Q: What does hybrid DFT (HSE06) give for Ba3GeN3H (R3m, rhombohedral)?
A: The formation energy from the elements is -0.37 eV per atom.

Task: estimate the r2SCAN+rVV10 result for Au3LiS2 (Cccm, orthorhombic).
Answer: theoretical density 8.45 g/cm^3, energy above the lowest-energy combination of other phases 57 meV/atom and E_coh per atom 3.57 eV per atom

Task: estimate the r2SCAN, for the best-conducting or the mean polarisation result for ordered Sr0.5Ca0.5GaSi (P-6m2, hexagonal) (remark: above a zero of ε1 at 1.08 eV that is too damped to count).
Answer: ħω_p of the lowest plasmon (most conductive polarisation or polarisation average) 13.34 eV

Q: What does B3LYP give for CuCl (F-43m, cubic)?
A: The magnetic moment is 0.00 μB/atom.

Task: estimate the r2SCAN+rVV10 result for Au3RbSe2 (P-3m1, trigonal).
Answer: largest principal effective mass of holes 0.96 m_0, separation ΔE between the top valence band and the next lower band at the hole band edge 0.00 eV, smallest splitting between the lowest and next conduction bands near the conduction band minimum 1.07 eV, minimum energy spacing between the highest and second-highest valence bands near the band edge 0.00 eV, averaged effective mass of the heavier carrier type (electron or hole) 0.48 m_0 and contrast between the preferred directions of electrons and holes 1.8

Q: What does DFT (r2SCAN) give for Nd2V2O4(SeO3)4·H2O (C2/c)?
A: The theoretical density is 4.52 g/cm^3 and the energy above the lowest-energy combination of other phases is -13 meV/atom.

Q: What does r2SCAN+D4 give for Ti2Bi2PoS4 (P-6m2, hexagonal)?
A: The calculated energy band gap is 0.00 eV.

Task: estimate the DFT (r2SCAN) result for ZnLi4N2 (R-3m, rhombohedral).
Answer: formation energy from the elements -0.48 eV per atom

Q: What does DFT (r2SCAN) give for SnTh2C6 (P-3m1, trigonal)?
A: The highest Γ-point phonon frequency without LO–TO splitting is 1522 1/cm, the minimum optical vibrational frequency is 73 1/cm and the phonon ω_rms is 780 1/cm.

Task: estimate the DFT (r2SCAN) result for InZnCuLu (F-43m, cubic).
Answer: electrical resistivity of a square nanowire 8 nm wide at room temperature (r2SCAN) 20.6 uOhm cm

Q: What does hybrid DFT (HSE06) give for CuSi4P3 (R3m, rhombohedral)?
A: The calculated energy band gap is 0.15 eV.

Q: What does r2SCAN+rVV10 give for HfSrS3 (Pnma, orthorhombic)?
A: The calculated Eg^dir is 0.92 eV.

Q: What does r2SCAN, for the best-conducting or the mean polarisation give for BaPdSi3 (I4mm)?
A: The ħω_p of the lowest plasmon (most conductive polarisation or polarisation average) is 13.81 eV.

Q: What does DFT (r2SCAN) give for PdAgNaCl6 (P312, trigonal)?
A: The formation energy from the elements is -0.89 eV per atom.

Q: What does r2SCAN+rVV10 give for Sr3As14 (P21/c)?
A: The static dielectric constant ε0 is 16.4.

Q: What does DFT (r2SCAN) give for L12 AlCu3 (Pm-3m, cubic)?
A: The average volume per atom is 12.1 Å3/atom.